First-principles data

r²SCAN gives Heusler AlNi₂Ta a phonon-limited resistivity at 300 K along the best direction in r2SCAN of 62.47 μΩ cm, a ratio of the highest to the lowest resistivity by direction in r2SCAN of 1.00, a phonon-limited resistivity at 77 K by Ziman's formula in r2SCAN of 13.31 μΩ cm, a rise of the phonon-limited resistivity with temperature at 300 K in r2SCAN of 0.344 % per K, a Drude lifetime of the electrons at 300 K in r2SCAN of 4.5 fs and a plasma energy in r2SCAN of 4.20 eV.